Calculated properties

Crystal; Space group; System; Method; Result
W2ReC3; R32; (01-12) surface; r2SCAN; work function Φ 4.0 eV
ordered MgSe0.5S0.5; P-4m2; -; the RPA on the rivals' mixture (on r2SCAN's orbitals); E_RPA(compound) − E_RPA(competing phases) 33 meV per atom
NiCu2Zn; P4/mmm; -; r2SCAN; compression modulus 167 GPa
Ho5In3Al; P6_3/mcm; -; PBEsol; compression modulus 64 GPa
CaNb2O6; P-3; (0001) surface; r2SCAN+U; surface energy σ 0.8 J m⁻²
(SF3)(BF4); Pnma; -; HSE06; theoretical Eg 7.3 eV
BaSbSe2F; P2_1; -; DD-r2SCANH with spin-orbit coupling; theoretical Eg 2.1 eV
Sc3CCl3; I4132; -; r2SCAN; net magnetization 0.0 μB per atom
Ta5As4; I4/m; -; r2SCAN; "elastic shear modulus 80 GPa; elastic modulus (E) 200 GPa"
NaC4; Immm; -; r2SCAN; "volumetric mass density 1.50 g/cm³; energy relative to competing phases 21 meV per atom; E_coh 6.29 eV/atom; D(EF) 0.19 per eV per atom"
B3O3N; R32; -; HSE06; V/N 10 A^3/atom
TaFe2Ru9Ga2Al4; P-1; -; r2SCAN; compression modulus 232 GPa
(112) Ca2AlSbO6 surface; P2_1/c; -; r2SCAN; surface energy σ 1.6 J m⁻²
CsSc2Te4; P2/m; -; r2SCAN; "volumetric mass density 4.45 g/cm³; energy relative to competing phases 56 meV per atom; E_coh 3.87 eV/atom; D(EF) 0.27 per eV per atom"
(110) RhSbTe surface; P2_13; -; r2SCAN; surface energy σ 1.1 J m⁻²
ZnBe31O32; I-4m2; -; r2SCAN; "volumetric mass density 3.19 g/cm³; energy relative to competing phases 23 meV per atom; E_coh 6.20 eV/atom"